First-principles data

At the LAK on r2SCAN geometries level, an H atom (of a hydroxyl; nearest O at 0.975 and 2.30 Å; its O has Ga at 1.98 Å (which has 4 O), Zn at 2.25 Å (5 O), In at 2.29 Å (6 O)) at interstitial H (charge +1; as a hydroxyl; nearest metals Ga at 2.4 Å, Zn at 2.6 Å, Zn at 2.7 Å, In at 2.7 Å and Ga at 3.0 Å) in a-InGaZnO (In:Ga:Zn = 2:1:3) (remark: such values missed their lab check, which had only other elements; a learned potential made the glass) shows a quadrupole coupling C_Q of ²H of 0.272 MHz and a field-gradient asymmetry η of 0.06.

According to r²SCAN, an H atom (neighbours Zn at 1.81 Å (which has 4 O), In at 1.90 Å (4 O); nearest O at 2.54 and 2.59 Å) at an O vacancy with one H 4.2 Å away (charge -1; as H on metal; the missing O was bonded to 2 In and 2 Zn; the metals nearest to the vacant site are In at 1.6 Å, Zn at 2.0 Å, Zn at 2.5 Å, In at 3.1 Å and Zn at 3.3 Å) in amorphous In-Zn oxide (In:Zn = 1:2) (remark: such values missed their lab check, which had only other elements; a learned potential made the glass; it may ionize in a larger cell; metals trap two of the electrons, and in HSE06 such forms are almost never as stable as charge +1; the sign means little, as η is near 1) has a quadrupole coupling C_Q of ²H of 0.029 MHz and a field-gradient asymmetry η of 0.91.